Calculated properties

| crystal | symmetry | case | method | remark | result |
|---|---|---|---|---|---|
| tetragonal Al₃Ru₂ | I4/mmm | suspended 0.92 nm diameter [100]-oriented nanowire, 15 atoms/cell, cell formula Al₉Ru₆ | PBEsol on rescaled r2SCAN geometries | - | density of states at the Fermi level 0.424 states/(eV atom) |
| non-crystalline Ga-Zn oxide of metal composition Ga:Zn = 1:1 | - | O atom (bonded to 1 Ga and 3 Zn; 2.77 Å from the defect) at interstitial H (charge -1; as H on metal; nearest metals Zn at 1.7 Å, Zn at 1.8 Å, Zn at 2.3 Å, Zn at 2.4 Å and Zn at 2.7 Å) | HSE06 on r2SCAN geometries | such values missed their lab check; a learned potential made the glass; usually not the lowest form at this charge; includes a lasting rearrangement of the glass | oxygen-17 quadrupolar coupling C_Q 3.63 MHz |
| clean Ta(110) surface | - | surface Ta atom (bonded to 10 Ta, and to 2 O of the adsorbate; 0.1 Å above the adsorbate-free surface's top heavy atom) beside intact adsorbed acetic acid, at a coverage of 0.81/nm² | PBEsol ΔSCF on r2SCAN+rVV10 geometries | at best metastable, as a reacted form is lower | EB(Ta 4f7/2) (EF = 0, calibrated to one experimental line) 22.35 eV; EB(Ta 4f7/2) − EB(substrate Ta 4f7/2) 0.79 eV |
| Y₂O₃ (amorphous) | - | reaction Y-O + H2 → Y-H + H-O of one molecule with one Y-O bond, d(Y–O) = 2.28 Å, bond selected for a low-lying product, attacked Y 6-fold coordinated by O, leaving O 4-fold coordinated by Y, angles 89°, 100°, 134° to the bond | rev-vdW-DF2 on r2SCAN+rVV10 geometries | not checked against measurements; a learned potential made the glass; the search is unsure in glasses with a metal | ΔE(free molecule + empty glass → pre-reaction complex) 0.30 eV |
| zinc-blende GaAs | F-43m | Os on Ga's site, net spin 1 μB at charge 0 and 2 μB at charge -1 | DD-r2SCAN | the spin is unsure | configuration coordinate displacement ΔQ for the 0/-1 transition 2.51 amu^½ Å; max. atomic displacement, 0/-1 0.10 Å |
| cubic Mo₃Si | Pm3̄n | point defect Y_Mo, element-rich limits at μi = μi(pure element) or where a vacancy formation energy reaches zero, other compounds neglected | r²SCAN | not checked against measurements | Y impurity formation energy in the Mo-rich limit, referenced to bulk Y 1.77 eV; Y impurity formation energy in the Si-rich limit, referenced to bulk Y 1.33 eV |
| Si(001)-(2×1):H surface (termination intact outside the sites involved) | - | band of the antisymmetric deformation of CH3 bonded to Si (2 modes per cell) at the reacting site after the step SiH3CH3(g) → SiH2CH3* + H* (at the two atoms of one dimer (bare Ge and bare Ge)), 2.4 nm² surface cell | r2SCAN+rVV10 | not checked against measurements; the product may have lower forms | per-cell infrared absorption intensity for light polarized normal to the surface 5.8 km/mol |
| HfO₂ | - | primary knock-on hafnium atom, baddeleyite, monoclinic angle β = 99°, a < b < c, 7 O nearest neighbours, 192-atom box at 0 K, PKA kicked along [-1 0.71 -0.52], 22° off the direction to a bonded neighbour, path passing 0.8 Å from the O atom 4.9 Å in front, single trajectory with a 32.6 eV PKA | r2SCAN molecular dynamics | - | kinetic energy of the primary knock-on atom at 8.68 fs 29.26 eV; kinetic energy of the primary knock-on atom at 12.51 fs 25.43 eV; kinetic energy of the primary knock-on atom at 18.47 fs 18.95 eV; kinetic energy of the primary knock-on atom at 28.38 fs 12.61 eV; kinetic energy of the primary knock-on atom at 41.76 fs 7.43 eV; kinetic energy of the primary knock-on atom at 62.6 fs 3.39 eV |
| reaction of the H₂PO₄⁻ anion with In(OH)₂(H₂O)–OIn(OH)₂(H₂O) (model compound for In₂O₃) that cleaves the In–O linkage in water | - | pathway with the entering group first bound to the metal, at 1 M etchant with 3 more explicit waters | PBE0-D3(BJ)/SMD//B3LYP-D4 | this method missed its lab check; the metal has fewer neighbors than in many solids, so may react far more easily than its film; the metal may hold too few waters; ωB97M-V's barriers on metals are below measured ones; forms with a further bridge, which can be much lower, were left out | free energy of activation ΔG_act (25 °C, max. rise from reactants or any prior minimum) 39.2 kJ/mol; log10 k (Eyring, per bond, k in s⁻¹, 25 °C, 1 M etchant) 5.9 |
| WO₃ (amorphous) | - | reaction W-O + H2O → W-OH + H-O of one molecule with one W-O bond, attack on W bonded to 6 O, cleaving one typical 1.94 Å bond to O that bridges 2 W at 121° | PBE0-D3(BJ) on r2SCAN+rVV10 geometries | not checked against measurements; a learned potential made the glass; other bonds change too; its cells are open ones, with large voids; the search is unsure in glasses with a metal | ΔE(free molecule + empty glass → pre-reaction complex) -0.91 eV |
| Ti vacancy in a stack of amorphous HfO2 and amorphous SiO2 between TiN(001) electrodes with 1.7 more O per nm² | - | 4.2 Å inside the electrode from interface 1 (with the amorphous HfO2), at a site bonded to 6 N, 8.6×10¹³ per cm² | HSE06 | one site in one model; a hybrid's energy for a metal is a doubtful reference; not checked against measurements | formation energy at the electrode Fermi level, referenced to hcp Ti 2.67 eV |
| reaction Ir(hfac)(CO)2(g) + 15/2 H2O2(g) → Ir(s) + 7 CO2(g) + 5 H2O(g) + 6 HF(g) | - | hfac: hexafluoroacetylacetonate | rev-vdW-DF2 | this method missed its lab check, putting depositions too far uphill | reaction energy (electronic) -26.09 eV; reaction Gibbs energy at 200 °C with all gaseous species at partial pressures of 1 bar -32.67 eV; reaction Gibbs energy at 300 °C with all gaseous species at partial pressures of 1 bar -33.95 eV; reaction Gibbs energy at 400 °C with all gaseous species at partial pressures of 1 bar -35.23 eV |